Computed values

| compound | symmetry | case | method | remark | result |
|---|---|---|---|---|---|
| V3W | Fm-3m | - | SOGGA | - | frequency of the lowest Γ-point optical mode (negative values denote imaginary frequencies) 210.5 cm⁻¹ |
| Ba4MgZn | P4/mmm | - | HISS | - | frequency of the lowest Γ-point optical mode (negative values denote imaginary frequencies) 25.41 cm⁻¹ |
| PtPd2Au | P4/mmm | - | GGA-PBEsol | - | frequency of the lowest Γ-point optical mode (negative values denote imaginary frequencies) 112.2 cm⁻¹; phonon-limited basal-plane resistivity at 300 K 6.200 μΩ-cm; phonon-limited electrical resistivity ρc at 300 K 6.672 μΩ-cm; electron-phonon coupling parameter 0.269; electron mean free path λ (300 K) 13.50 nm |
| YAlN2 | P3m1 | - | PET-OMat-S (machine-learned potential) | - | frequency of the lowest Γ-point optical mode (negative values denote imaginary frequencies) 170.1 cm⁻¹ |
| PbPtO4 | I4_1md | - | SevenNet-l3i5 (machine-learned potential) | - | frequency of the lowest Γ-point optical mode (negative values denote imaginary frequencies) -30.39 cm⁻¹ |
| SrSc2Se4 | Fd-3m | lattice parameters set to SrLu2Se4 values | r²SCAN | - | frequency of the lowest Γ-point optical mode (negative values denote imaginary frequencies) 67.49 cm⁻¹; ⟨ε∞⟩ 5.802; directionally averaged long-wavelength refractive index 2.409; birefringence (ne − no) 0.000 |
| Cd2MgSe2Te | P3m1 | - | r²SCAN | - | frequency of the lowest Γ-point optical mode (negative values denote imaginary frequencies) 31.34 cm⁻¹; average lattice thermal conductivity at 300 K 6.094 W/m-K; κL perpendicular to c at 300 K 6.578 W/m-K; lattice thermal conductivity in the c direction at 300 K 5.126 W/m-K; directionally averaged lattice thermal conductivity at 300 K without isotope scattering 6.254 W/m-K |
| CsCu2BiCl6 | R-3 | -3% [0001] uniaxial strain, lateral dimensions fixed | GGA-PBEsol | - | frequency of the lowest Γ-point optical mode (negative values denote imaginary frequencies) 15.80 cm⁻¹; ⟨ε∞⟩ 3.722; directionally averaged long-wavelength refractive index 1.929; birefringence (ne − no) -0.364 |
| ZrSe2I2 | C2/m | (001) biaxial strain, ε = +1% | HSE06+D3(BJ) | - | frequency of the lowest Γ-point optical mode (negative values denote imaginary frequencies) 47.23 cm⁻¹ |
| AuCu2SbS4 | I-42m | - | HSEsol | - | frequency of the lowest Γ-point optical mode (negative values denote imaginary frequencies) 17.00 cm⁻¹ |
| Sr4GeSI2 | P2/m | - | PET-OMat-S (machine-learned potential) | - | frequency of the lowest Γ-point optical mode (negative values denote imaginary frequencies) 46.81 cm⁻¹ |
| Al3TaO7 | C222_1 | - | HSEsol | - | frequency of the lowest Γ-point optical mode (negative values denote imaginary frequencies) -277.3 cm⁻¹ |
| titanium monosulfide | P-6m2 | +2.25% [1-100]/[0001] shear strain | r²SCAN | - | frequency of the lowest Γ-point optical mode (negative values denote imaginary frequencies) 315.3 cm⁻¹ |
| Mn2B | I4/mcm | on the lattice of Co2B | GGA-PBEsol | - | frequency of the lowest Γ-point optical mode (negative values denote imaginary frequencies) 198.6 cm⁻¹ |
| GaAsO3 | R3m | - | GGA-PBEsol | - | frequency of the lowest Γ-point optical mode (negative values denote imaginary frequencies) 186.8 cm⁻¹; ⟨ε∞⟩ 4.204; directionally averaged long-wavelength refractive index 2.050; birefringence (ne − no) -0.065 |
| CaZn2GeSi | I-4m2 | - | HSE | - | frequency of the lowest Γ-point optical mode (negative values denote imaginary frequencies) -73.05 cm⁻¹ |
| chromium(II) sulfide | P6_3/mmc | - | GGA-PBEsol | not the ground state | frequency of the lowest Γ-point optical mode (negative values denote imaginary frequencies) 190.1 cm⁻¹ |
| Ba2TlO3Br | P4/nmm | - | r2SCAN+D3(BJ) | - | frequency of the lowest Γ-point optical mode (negative values denote imaginary frequencies) -29.81 cm⁻¹; ⟨ε∞⟩ 4.708; directionally averaged long-wavelength refractive index 2.170 |
| Ru2Ni | P-62m | - | MACE-MPA-0 (machine-learned potential) | - | frequency of the lowest Γ-point optical mode (negative values denote imaginary frequencies) 125.9 cm⁻¹ |
| Cd4SSe2Te | P-4m2 | - | GGA-PBEsol | - | frequency of the lowest Γ-point optical mode (negative values denote imaginary frequencies) 31.79 cm⁻¹ |
| PbGaAlSe4 | P4/nbm | lattice parameters set to PbGaAlS4 values | GGA-PBEsol | - | frequency of the lowest Γ-point optical mode (negative values denote imaginary frequencies) 18.95 cm⁻¹ |
| Cu2Al2SeSTe2 | C2 | - | r²SCAN | - | frequency of the lowest Γ-point optical mode (negative values denote imaginary frequencies) 60.88 cm⁻¹ |
| dihafnium sulfide | P6_3/mmc | +1.5% (0001) biaxial strain, out-of-plane dimension fixed | r²SCAN | - | frequency of the lowest Γ-point optical mode (negative values denote imaginary frequencies) 76.99 cm⁻¹ |
| Sr2ThLi2Se5 | C2/m | - | r²SCAN | - | frequency of the lowest Γ-point optical mode (negative values denote imaginary frequencies) 56.25 cm⁻¹; ⟨ε∞⟩ 5.430; directionally averaged long-wavelength refractive index 2.330 |